## VTiSi4 [Amm2, orthorhombic]
DFT-LDA results
volume per atom: 13.1 Å^3/atom